Calculated properties

[HSE06 hybrid DFT] intermetallic YPd2Au8 (space group C2/m, monoclinic), (100) surface, 21.6 Å slab: density of electronic states g(E) within roughly 0.2 eV on either side of the Fermi level = 0.292 states/eV per atom
[r²SCAN+SOC] intermetallic RuCu2Al6 (space group P-3m1, trigonal), (0001) surface, 10.2 Å slab: density of electronic states g(E) within roughly 0.2 eV on either side of the Fermi level = 0.430 states/eV per atom
[r2SCAN meta-GGA] Fe5WSi4, (110) film, about 8 Å thick (on the ordered crystal's own axes): density of electronic states g(E) within roughly 0.2 eV on either side of the Fermi level = 0.601 states/eV per atom
[r²SCAN+rVV10] YNiSiN (space group P4/nmm), (100) surface, 3.6 Å film: density of electronic states g(E) within roughly 0.2 eV on either side of the Fermi level = 0.270 states/eV per atom
[DFT (PBEsol)] Hf2Zr2NbN5 (hafnium zirconium niobium nitride) (space group I4mm, tetragonal), (110) surface, 4.5 Å slab: density of electronic states g(E) within roughly 0.2 eV on either side of the Fermi level = 0.489 states/eV per atom
[DFT (PBEsol)] intermetallic Ca2Cu2Ga, slab cut parallel to the (100) plane, roughly 8 Å in thickness, outermost Ca sites occupied by Cd: density of electronic states g(E) within roughly 0.2 eV on either side of the Fermi level = 0.545 states/eV per atom
[optPBE-vdW] intermetallic Ti2Pt3Zn2 (space group R-3m, rhombohedral), (0001) surface, 19.9 Å slab: density of electronic states g(E) within roughly 0.2 eV on either side of the Fermi level = 0.507 states/eV per atom
[DFT-LDA] CuGe2P3 (space group Imm2), (100) surface, 7.6 Å film: density of electronic states g(E) within roughly 0.2 eV on either side of the Fermi level = 0.218 states/eV per atom
[r²SCAN+rVV10] HfZrCS (space group R3m): density of electronic states g(E) within roughly 0.2 eV on either side of the Fermi level = 0.094 states/eV per atom
[HSE06 hybrid DFT] hexagonal CoS, (10-10) surface, 5.7 Å slab: density of electronic states g(E) within roughly 0.2 eV on either side of the Fermi level = 0.282 states/eV per atom
[DFT (PBEsol)] CaMnIrGe2 (space group I-4m2), (100) surface, 4.0 Å film: density of electronic states g(E) within roughly 0.2 eV on either side of the Fermi level = 0.651 states/eV per atom, DOS spin polarization near EF = -10.97 %, maximum atom-resolved spin moment = 3.515 Bohr magnetons
[AM05] intermetallic WNi2 (space group P6/mmm, hexagonal), (10-10) surface, 14.0 Å slab: density of electronic states g(E) within roughly 0.2 eV on either side of the Fermi level = 0.842 states/eV per atom
[HSE06 hybrid DFT] intermetallic MoNi8 (space group I4/mmm, tetragonal): density of electronic states g(E) within roughly 0.2 eV on either side of the Fermi level = 0.583 states/eV per atom
[r2SCAN meta-GGA] MgIrO4 (space group P21/c), (001) surface, 10.0 Å film: density of electronic states g(E) within roughly 0.2 eV on either side of the Fermi level = 0.681 states/eV per atom
[DFT (PBEsol)] Sr2PdCuAs4 (strontium palladium copper arsenide) (space group Amm2, orthorhombic), (110) surface, 7.9 Å slab: density of electronic states g(E) within roughly 0.2 eV on either side of the Fermi level = 0.449 states/eV per atom
[r2SCAN meta-GGA] intermetallic AgCuAu2Sn2 (space group Immm, orthorhombic), (100) surface, 7.9 Å slab (remark: doubtful): density of electronic states g(E) within roughly 0.2 eV on either side of the Fermi level = 0.264 states/eV per atom
[HSE06 hybrid DFT] MgNi (space group P63/mmc), (10-10) surface, 8.6 Å film: density of electronic states g(E) within roughly 0.2 eV on either side of the Fermi level = 0.424 states/eV per atom
[HSE06 hybrid DFT] Cu8Ge (copper germanide) (space group I4/mmm, tetragonal), (110) surface, 10.7 Å slab: density of electronic states g(E) within roughly 0.2 eV on either side of the Fermi level = 0.248 states/eV per atom
[r2SCAN meta-GGA] intermetallic La2NiAgZn (space group P21/m, monoclinic), (001) surface, 20.7 Å slab: density of electronic states g(E) within roughly 0.2 eV on either side of the Fermi level = 0.720 states/eV per atom
[HSE06 hybrid DFT] intermetallic ZrRh5In4 (space group P4/mmm, tetragonal), (110) surface, 9.2 Å slab: density of electronic states g(E) within roughly 0.2 eV on either side of the Fermi level = 0.341 states/eV per atom
[r2SCAN meta-GGA] YScSb2 (space group P-3m1), (10-10) surface, 14.5 Å film: density of electronic states g(E) within roughly 0.2 eV on either side of the Fermi level = 0.120 states/eV per atom
[HSE06 hybrid DFT] V2AlN (vanadium aluminum nitride) (space group R-3m, rhombohedral): density of electronic states g(E) within roughly 0.2 eV on either side of the Fermi level = 0.629 states/eV per atom, mean magnitude of the group velocity on the Fermi surface = 2.722 10⁵ m/s
[r2SCAN meta-GGA] intermetallic Sc2AgGa2 (space group C2/m, monoclinic): density of electronic states g(E) within roughly 0.2 eV on either side of the Fermi level = 0.512 states/eV per atom
[r2SCAN meta-GGA] intermetallic RhSn2, slab cut parallel to the (101) plane, film thickness ~11 Å: density of electronic states g(E) within roughly 0.2 eV on either side of the Fermi level = 0.540 states/eV per atom
[DFT (PBEsol)] LaNi2BiAs (lanthanum nickel bismuth arsenide) (space group P4/nmm, tetragonal) (remark: doubtful): density of electronic states g(E) within roughly 0.2 eV on either side of the Fermi level = 0.445 states/eV per atom
[HISS] intermetallic Ta3Mo, slab cut parallel to the (001) plane, parent-cubic {332} orientation, thickness of about 11 Å, with replacement of the outermost tantalum by niobium: density of electronic states g(E) within roughly 0.2 eV on either side of the Fermi level = 0.675 states/eV per atom
[HSE06 hybrid DFT] HfZrZn4 (space group Immm), (100) surface, 8.5 Å film: density of electronic states g(E) within roughly 0.2 eV on either side of the Fermi level = 0.771 states/eV per atom
[vdW-DF-C09] intermetallic PdNiAuIn2 (space group P3m1, trigonal), (11-20) surface, 4.3 Å slab (remark: doubtful): density of electronic states g(E) within roughly 0.2 eV on either side of the Fermi level = 0.611 states/eV per atom
[HSE12s] Fe4PtNi (space group Pmmm): density of electronic states g(E) within roughly 0.2 eV on either side of the Fermi level = 0.400 states/eV per atom, DOS spin polarization near EF = -51.00 %, maximum atom-resolved spin moment = 3.376 Bohr magnetons
[DFT (PBEsol)] BaPd2SnSb (barium palladium tin antimonide) (space group P4/nmm, tetragonal), (100) surface, 9.3 Å slab: density of electronic states g(E) within roughly 0.2 eV on either side of the Fermi level = 0.671 states/eV per atom
[DFT (PBEsol)] intermetallic Ti5Mo (space group P-1, triclinic), (110) surface, 10.5 Å slab: density of electronic states g(E) within roughly 0.2 eV on either side of the Fermi level = 1.530 states/eV per atom
[DFT (PBEsol)] SrIr2SnSb (strontium iridium tin antimonide) (space group P4/nmm, tetragonal): density of electronic states g(E) within roughly 0.2 eV on either side of the Fermi level = 0.568 states/eV per atom